First-principles data

PBEsol+D3(BJ) gives a neutral aluminum monovacancy (site 3 of 6) in Al3PSb2 (No. 156) (36-atom cell) (remark: doubtful) a net spin moment of the cell of 0.224 μB and a largest spin moment on one atom of 0.052 μB.